Calculated properties

compound; space group; functional; energy separation between the two highest valence bands [eV]
Cs4PbO4; P21/c; r2SCAN+rVV10; 0.00
PbCd(SeO3)2; R-3; DFT-r2SCAN; 0.19
Ag2ScInO4; P-3m1; DFT-r2SCAN; 0.00
Ag8SnSe6; Pmn21; DFT-r2SCAN; 0.03
Cs2RhBr5; I4mm; r2SCAN+rVV10; 0.00
C26H22O10; P-1; r2SCAN+rVV10; 0.09
TiGeO4; Cmmm; DFT-r2SCAN; 0.63
ordered SrSe0.75S0.25; P4/mmm; r2SCAN+rVV10; 0.00
La17Al4Ge9N33; F-43m; DFT-r2SCAN; 0.04
YCuOTe; P4/nmm; DFT-r2SCAN; 0.00
Y7ScO12; C2/c; DFT-r2SCAN; 0.00
CsCe2AgS5; I4/mcm; r2SCAN+rVV10; 0.00
Fr2KDyCl6; Fm-3m; r2SCAN+rVV10; 0.00
LiUO2(PO4)·4H2O; P4/n; r2SCAN+rVV10; 0.00
Sr2CaAl2As4; C2/m; r2SCAN+rVV10; 0.47
C12H12N4O4Zn; P-1; r2SCAN+rVV10; 0.00